Task: estimate the r²SCAN result for orthorhombic TlTa2S4 [#44].
Answer: ΔEf -1.2 eV per atom

Q: What does HSE06+SOC give for rock-salt LaP [Fm-3m]?
A: The me* is 0.14 m0.

Q: What does r2SCAN+U give for triclinic Mn6O5F7 [#1]?
A: The elastic constant C24 is -22.4 GPa, the elastic constant C25 is -15.4 GPa, the elastic constant C26 is -54.2 GPa, the elastic constant C34 is -24.0 GPa, the elastic constant C35 is -28.2 GPa and the elastic constant C36 is -19.2 GPa.

Q: What does r2SCAN+rVV10 give for monoclinic Cs2NiVSe4 [#15]?
A: The E(VB) − E(VB−1) in the spin channel of the valence-band maximum is 0.21 eV.

Task: estimate the r2SCAN+rVV10 result for RbHgScCl6 [P-31c].
Answer: energy above the hull (EAH) 43 meV atom⁻¹, cohesive energy per atom 3.42 eV per atom, D_calc 3.29 g/cc and ΔHf (incl. SOC) -1.900 eV per atom

Q: What does r2SCAN+U give for orthorhombic BaYFe2O5 [#51]?
A: The m*_DOS (electrons) is 1.3 m0, the electron effective density of states (Nc) at 300 K is 3.7e+19 cm^-3, the energy of the next same-spin conduction band above the lowest conduction band is 0.27 eV, the mh* is 8.9 m0, the hole DOS mass mdh is 13 m0 and the valence-band effective DOS at 300 K is 1.2e+21 cm^-3.

Task: estimate the HSE result for monoclinic LaYO3 (lanthanum yttrium oxide) [#5].
Answer: calculated smallest direct gap 5.00 eV and bandgap calculated with spin–orbit coupling (SOC) 4.83 eV

Q: What does r²SCAN give for K5(AsO4)F2 [Amm2]?
A: The average Bader charge of K is 0.86 e, the average Bader charge of As is 2.75 e, the average Bader charge of O is -1.33 e and the average Bader charge of F is -0.87 e.